First-principles data

compound & symmetry & system & functional & electronic DOS in a window of about ±0.2 eV centered on the Fermi energy [states/eV per atom] \\
\hline
monoclinic MgHf₂S₄ & #12 & - & r²SCAN & 0.377 \\
BaBi5 & Immm & (100) surface, 7.6 Å film & r²SCAN & 0.679 \\